DFT results

Crystal; Symmetry; System; Functional; Remark; Result
zinc-blende GaAs; F4̄3m; B–vacancy defect pair (B_Ga–V_As), charge +1, Cs symmetry, local vibrational mode: the 2nd highest of 3; r²SCAN; -; "kinetic energy distribution (KED) fraction for the B atom in the defect 0.93; normalized kinetic energy distribution (KED) weight in the mode for a neighboring As atom 2.06 Å away from the defect's B 0.04; angle between ⟨111⟩ and the displacement of the defect B atom 19 degrees"
α-quartz GeO₂; -; N–N defect pair (N_O–N_O), charge +1, C1 symmetry, local vibrational mode: the 4th highest of 5, in a phonon gap; r²SCAN; -; "fractional contribution to the mode's kinetic energy from the defect's other nitrogen atom 0.33; fraction of the mode's kinetic energy on one of the two N atoms of the defect 0.28; modal KE fraction (nearby O, higher value of 2) 0.12; kinetic energy fraction of the mode localized on a Ge neighbor at 1.96 Å from the defect N 0.02; fractional contribution of a nearby oxygen atom to the kinetic energy of the mode (lesser of 2 such contributions) 0.02; polar angle θ of the displacement relative to c (other N of the two in the defect) 51 degrees"
α-Ge; -; P–P defect pair (P_Ge–P_Ge), at the measured lattice, charge 0, D3d symmetry, local vibrational mode: the highest of 2, shared by the defect's P and P, 2-fold degenerate; r²SCAN; "the cell may be too small; may depend on the cell's size and k-points"; "mode KE fraction on one Ge at 2.35 Å from defect P (5th highest of 6 values) 0.03; mode KE fraction on one Ge at 2.35 Å from defect P (6th highest of 6 values) 0.03"
wurtzite GaN; -; Be–F defect pair (Be_Ga–F_N), charge -1, C1 but nearly Cs symmetry, local vibrational mode: the 4th highest of 4, in a phonon gap; r²SCAN; -; "kinetic energy distribution (KED) fraction for the F atom in the defect 0.65; kinetic energy fraction of the mode localized on a Ga neighbor at 1.98 Å from the defect F 0.08; kinetic energy distribution (KED) fraction for the Be atom in the defect 0.03; kinetic energy distribution (KED) fraction for the more strongly contributing of 2 N atoms located 1.75 Å from the defect Be 0.03; fraction of the mode's kinetic energy on an N atom 1.75 Å from the defect's Be (smaller fraction of 2 such atoms) 0.02; tilt of the defect F atom's oscillation direction away from the c-axis 61 degrees"
4H-SiC; P63mc; Si on C's site next to Si on C's site, 4H polytype, charge +1, Cs symmetry, local vibrational mode: the 3rd highest of 3, in a phonon gap; r²SCAN; -; fraction of the mode's kinetic energy on a Si atom 2.16 Å from the defect Si (smaller fraction of 2 such atoms) 0.06
zinc-blende AlAs; -; O–O defect pair (O_As–O_As), charge +2, C2v symmetry, local vibrational mode: the 7th highest of 10 found about its light atoms, in a phonon gap; r²SCAN; further local modes may be missing; "proportion of the mode's vibrational kinetic energy localized on one Al neighbor 1.94 Å from the O of the defect (4th highest of 4 such neighbors) 0.07; angle of the mode eigenvector to a ⟨111⟩ axis at the second of the defect's two oxygen atoms 21 degrees"
3C-GaP; -; Mg–N defect pair (Mg_Ga–N_P), charge -1, C3v symmetry, local vibrational mode: the 3rd highest of 3, in a phonon gap; r²SCAN; -; "kinetic energy fraction of the mode localised on the 3rd largest contributor of the 3 P neighbours at 2.53 Å from the defect Mg 0.05; angle between ⟨111⟩ and the displacement of the defect Mg atom 1 degrees"
wurtzite AlN; P63mc; C on N's site next to interstitial H, charge +4, C1 symmetry, local vibrational mode: the 2nd highest of 4, a bend or wag of H across its bond to C; r²SCAN; the structure may be metastable in r2SCAN; "kinetic energy distribution (KED) fraction for the H atom in the defect 0.88; kinetic energy distribution (KED) fraction for the C atom in the defect 0.07; normalized kinetic energy distribution (KED) weight in the mode for a neighboring N atom 1.50 Å away from the defect's C 0.04; tilt of the defect H atom's oscillation direction away from the c-axis 12 degrees"
wurtzite ZnO; P6₃mc; Al–Cu defect pair (Al_Zn–Cu_Zn), charge 0, C1 symmetry, local vibrational mode: the 7th highest of 7, in a phonon gap; r²SCAN; the structure may be metastable in r2SCAN; "kinetic energy distribution (KED) fraction for the Al atom in the defect 0.30; kinetic energy distribution (KED) fraction for the more strongly contributing of 2 O atoms located 1.80 Å from the defect Al 0.16; fraction of the mode's kinetic energy on an O atom 1.80 Å from the defect's Al (smaller fraction of 2 such atoms) 0.09; normalized kinetic energy distribution (KED) weight in the mode for a neighboring O atom 1.79 Å away from the defect's Al 0.08; fractional contribution to the mode kinetic energy from a Zn atom in the neighbourhood of the defect 0.05; normalized kinetic energy distribution (KED) weight in the mode for a neighboring O atom 1.75 Å away from the defect's Al 0.02"